Computed values

SOGGA gives Cs2KRbIn4O4 (#1) an energy of mixing ΔE_mix (reference states: CsRbIn2O2 and CsKIn2O2, both in space group Cm) of 0.542 meV per atom.